According to GGA-PBEsol, AlMn2V [I4/mmm] (remark: doubtful) has a DOS within ~0.4 eV of E_F of 0.698 states/eV per atom, a spin polarisation in the vicinity of the Fermi level of -73.22 %, a maximum phonon frequency at Γ (simulation cell) of 391.8 1/cm and a highest spin moment of any atom of 1.327 μB. When AlMn2V (L21, Fm-3m) is measured, the ordered moment is 1.5 μB (for Mn, 298 K, neutron powder diffraction). At the HSE06 hybrid DFT level, ordered TiAsTe0.5Se0.5 [Imm2] shows a DOS within ~0.4 eV of E_F of 0.116 states/eV per atom and a mixing energy relative to TiAsTe and TiAsSe in the Immm structure of 21.17 meV per atom. According to GAM, PdNi2O4 [Cmmm] (remark: not the ground state) has a DOS within ~0.4 eV of E_F of 0.507 states/eV per atom, a spin polarisation in the vicinity of the Fermi level of -59.06 % and a highest spin moment of any atom of 1.550 μB. According to optB88-vdW, BiNiTe [P3m1] has a DOS within ~0.4 eV of E_F of 0.460 states/eV per atom. According to BEEF-vdW, RhCuScSi2 [F222] has a DOS within ~0.4 eV of E_F of 0.578 states/eV per atom and a maximum phonon frequency at Γ (simulation cell) of 492.8 1/cm. According to HSE06 hybrid DFT, ordered MnAl0.5In1.5 [Fmmm] has a DOS within ~0.4 eV of E_F of 0.380 states/eV per atom, a spin polarisation in the vicinity of the Fermi level of -15.35 %, a G_Hill of 31.03 GPa, a VRH-averaged elastic modulus E of 75.94 GPa, a maximum phonon frequency at Γ (simulation cell) of 277.1 1/cm and a highest spin moment of any atom of 4.120 μB. According to r2SCAN+SOC, Rh9VHf2 [P-3m1] has a DOS within ~0.4 eV of E_F of 0.765 states/eV per atom and a mixing energy relative to VRh3 and HfRh3 in the Pm-3m structure of 9.037 meV per atom. According to r2SCAN meta-GGA, ordered HgSn2Se2.5Te0.5 [P3m1] has a DOS within ~0.4 eV of E_F of 0.325 states/eV per atom. At the HSE06 hybrid DFT level, Al4ZnNi [I41/amd] shows a DOS within ~0.4 eV of E_F of 0.256 states/eV per atom. According to optB86b-vdW, ZrTa2Rh9 [P-3m1] has a DOS within ~0.4 eV of E_F of 0.702 states/eV per atom. At the DFT-LDA level, SrBa2SiCl2 [Immm] shows a DOS within ~0.4 eV of E_F of 0.378 states/eV per atom. According to HSE06 hybrid DFT, PtPdSr6Ba4 [C2/m] has a DOS within ~0.4 eV of E_F of 0.822 states/eV per atom and a maximum phonon frequency at Γ (simulation cell) of 133.6 1/cm. At the MS2 level, SnHf3Se5Te3 [P3m1] shows a DOS within ~0.4 eV of E_F of 0.218 states/eV per atom. According to HISS, Rh2Co3Ta3 [Amm2] has a DOS within ~0.4 eV of E_F of 0.327 states/eV per atom and a maximum phonon frequency at Γ (simulation cell) of 276.2 1/cm. According to WC, V3Ti3C2N4 [P3m1] has a DOS within ~0.4 eV of E_F of 0.481 states/eV per atom. According to MS-B86bl, PtCr3N [Pm-3m] (remark: not the ground state; doubtful) has a DOS within ~0.4 eV of E_F of 1.218 states/eV per atom. At the BEEF-vdW level, ordered ZrS0.5Se1.25Te0.25 [P3m1] shows a DOS within ~0.4 eV of E_F of 0.238 states/eV per atom. According to HSE06 hybrid DFT, Al3RhNiNb [I4/mmm] has a DOS within ~0.4 eV of E_F of 0.411 states/eV per atom, a maximum phonon frequency at Γ (simulation cell) of 358.9 1/cm and a mixing energy relative to NbNi2Al3 and NbRh2Al3 in the P4/mmm structure of 42.59 meV per atom. According to HSE06 hybrid DFT, Cu2Zr8InMg [I4/mmm] has a DOS within ~0.4 eV of E_F of 0.612 states/eV per atom. At the GGA-PBEsol level, NiMgO2 [P4/mmm] shows a DOS within ~0.4 eV of E_F of 0.437 states/eV per atom, a spin polarisation in the vicinity of the Fermi level of -7.98 % and a highest spin moment of any atom of 0.266 μB. According to r2SCAN meta-GGA, ordered Ba0.75Sr0.25GaSi [P-6m2] (uniaxially strained by -2.25% along [0001]) has a DOS within ~0.4 eV of E_F of 0.403 states/eV per atom, a strain energy E_s of 3.486 meV per atom and a uniaxial stress (tension positive) of -1.884 GPa. According to r2SCAN meta-GGA, Ge5C [P21] (remark: doubtful: it relaxed to a cell whose proportions differ from the given one's by over 8%) has a DOS within ~0.4 eV of E_F of 0.216 states/eV per atom. According to DFT-LDA, ordered LaRu2Si0.5Ge1.5N [Amm2] has a DOS within ~0.4 eV of E_F of 0.490 states/eV per atom. According to r2SCAN meta-GGA, Nb2CuS6 [P-1] has a DOS within ~0.4 eV of E_F of 0.274 states/eV per atom and a maximum phonon frequency at Γ (simulation cell) of 427.2 1/cm. At the GGA-PBEsol level, Al4W2Nb3Ti3 [I4/mmm] shows a DOS within ~0.4 eV of E_F of 0.776 states/eV per atom, a maximum phonon frequency at Γ (simulation cell) of 339.5 1/cm and a mixing energy relative to Ti3WAl2 and Nb3WAl2 in the P4/mmm structure of -3.380 meV per atom. According to DFT-LDA, ordered CdSn0.5Ge0.5As2 [I-42m] has a DOS within ~0.4 eV of E_F of 0.160 states/eV per atom. According to TM, AuLiRh6Pt4 [I4/mmm] has a DOS within ~0.4 eV of E_F of 1.359 states/eV per atom. According to SG4, AgPd2Mg [C2/m] has a DOS within ~0.4 eV of E_F of 0.368 states/eV per atom. At the HSE06 hybrid DFT level, BaCaPd4Zn4 [Cmmm] shows a DOS within ~0.4 eV of E_F of 0.290 states/eV per atom and a mixing energy relative to CaPd2Zn2 and BaPd2Zn2 in the I4/mmm structure of 13.62 meV per atom. At the GGA-PBEsol level, SnMgCa [Pnma] shows a DOS within ~0.4 eV of E_F of 0.198 states/eV per atom, a G_Hill of 30.61 GPa, a VRH-averaged elastic modulus E of 74.49 GPa, a ν_VRH of 0.217, a longitudinal sound velocity v_l (polycrystalline) of 4.685 km/s and a polycrystalline transverse sound velocity of 2.817 km/s. At the PBEsol+SOC level, CrCuCoS4 [P222] shows a DOS within ~0.4 eV of E_F of 0.516 states/eV per atom, a highest spin moment of any atom of 1.433 μB and a maximum absolute m_orb over all atomic sites of 0.082 μB. According to TM, Sc3Ni6ZnIn2 [Immm] has a DOS within ~0.4 eV of E_F of 0.679 states/eV per atom.